We ran HISS on a neutral interstitial C atom in orthorhombic MnTe₂ (space group Cmcm, #63) (supercell of 24 atoms) and found that its total spin magnetic moment of the cell is 0.236 Bohr magnetons and its maximum local spin moment is 4.289 Bohr magnetons.
We ran PBEsol on Ti substituting for V in V2OF4 (space group P-1) (1 in 8) (remark: doubtful: it relaxed to a cell whose proportions differ from the given one's by over 8%) and found that its total spin magnetic moment of the cell is 15 Bohr magnetons and its maximum local spin moment is 1.818 Bohr magnetons.
We ran LAK on a neutral Sc-on-Tl antisite (site 2 of 2) in rhombohedral I₆RbScTl₂ (space group R3, #146) (supercell of 30 atoms) and found that its total spin magnetic moment of the cell is 2 Bohr magnetons and its maximum local spin moment is 0.577 Bohr magnetons.
We ran LDA on a neutral vacant F site (site 3 of 3) in orthorhombic CsF₇Y₂ (space group Cmmm, #65) (supercell of 40 atoms) and found that its total spin magnetic moment of the cell is 1 Bohr magnetons and its maximum local spin moment is 0.484 Bohr magnetons.
When a neutral vacant Li site (site 3 of 3) in rhombohedral Li₇NbO₆ (space group R3, #146) (supercell of 28 atoms) is calculated with PBEsol, the total spin magnetic moment of the cell is 1 Bohr magnetons and the maximum local spin moment is 0.141 Bohr magnetons.
When a neutral vacant Ti site in rhombohedral Na₂O₆TeTi (space group R3, #146) (supercell of 40 atoms) is calculated with MS-PBEl, the total spin magnetic moment of the cell is 4 Bohr magnetons and the maximum local spin moment is 0.606 Bohr magnetons.
We ran r²SCAN+rVV10 on substitutional Ba on the Y site (site 1 of 2) in cubic O₃Y₂ (space group Ia3̄, #206) (1/16 substitution) and found that its total spin magnetic moment of the cell is 1 Bohr magnetons and its maximum local spin moment is 0.088 Bohr magnetons.
We ran r2SCAN on a neutral Sb-on-Br antisite in cubic Br₃Ca₃Sb (space group Pm3̄m, #221) (supercell of 28 atoms) and found that its total spin magnetic moment of the cell is 2 Bohr magnetons.
We ran r2SCAN on substitutional Sn on the Al site in rhombohedral AlB₂LuO₆ (space group R3̄, #148) (1/4 substitution) and found that its total spin magnetic moment of the cell is 1 Bohr magnetons and its maximum local spin moment is 0.274 Bohr magnetons.
We ran r²SCAN+rVV10 on substitutional Br on the Se site (site 3 of 3) in orthorhombic CdCu₂GeSe₄ (space group Pmn2₁, #31) (1/16 substitution) and found that its total spin magnetic moment of the cell is 0.926 Bohr magnetons and its maximum local spin moment is 0.180 Bohr magnetons.
We ran LDA on substitutional Br on the O site (2-fold site) in monoclinic MgO₆V₂ (space group C2/m, #12) (1/36 substitution) and found that its total spin magnetic moment of the cell is 1 Bohr magnetons and its maximum local spin moment is 0.834 Bohr magnetons.
We ran HSE06+SOC on substitutional Zn on the Tl site (9-fold site) in tetragonal GdTe₆Tl₉ (space group I4/m, #87) (1/18 substitution) (remark: doubtful) and found that its total spin magnetic moment of the cell is 14.83 Bohr magnetons, its maximum local spin moment is 6.856 Bohr magnetons and its maximum absolute m_orb over all atomic sites is 0.011 Bohr magnetons.